| Compound | Case | Theory | Remark | Result |
|---|---|---|---|---|
| bare CoSi2(111), ending in a Si-Co-Si trilayer | Al atom (bonded to O and 2 C, and to Co of the surface) of intact adsorbed AlMe2(OiPr), coverage 0.91 per nm² | r2SCAN+rVV10 | at best metastable, as a reacted form is lower | bond length Al-O 1.91 Å; bond length Al-C 1.98 Å; bond length Al-Co (to the surface) 2.61 Å; height above the adsorbate-free surface's top heavy atom 2.0 Å |
| hydroxylated α-Al2O3(0001), with 15.3 bridging OH per nm² | Al atom (in AlHO; bonded to O, and to 3 O of the surface) of the adsorbed product of the step (O)2AlMe* + H2O → (O)2Al(OH)* + CH4 (earlier: AlMe3 monomer binds at O-H and loses Me as CH4, then the grafted group loses Me as CH4 to another O-H), coverage 0.73 per nm² | r2SCAN+rVV10 | the product may have lower forms | bond length Al-O 1.70 Å; shortest bond length Al-O (to the surface) 1.74 Å; longest bond length Al-O (to the surface) 1.84 Å; height above the adsorbate-free surface's top heavy atom 1.0 Å |
| OH/H-terminated AlN(101̄0) (one OH on each top-layer Al, one H on each top-layer N) | surface Al atom (bonded to O and 3 N; 1.6 Å below the surface's top heavy atom; one of 6 alike) | r2SCAN+rVV10 | the surface is metastable, as it has a lower form | bond length Al-O 1.73 Å; shortest bond length Al-N 1.89 Å; longest bond length Al-N 1.90 Å |